DFT results

Ba₃SnTe₄ [P4/mmm] by r2SCAN+rVV10 → ⟨q_Bader⟩(Ba) 1.39 e, ⟨q_Bader⟩(Sn) 0.75 e, ⟨q_Bader⟩(Te) -1.23 e
BaZnOTe [P3m1] by r2SCAN+rVV10 → ⟨q_Bader⟩(Ba) 1.51 e, ⟨q_Bader⟩(Zn) 0.75 e, ⟨q_Bader⟩(O) -1.38 e, ⟨q_Bader⟩(Te) -0.89 e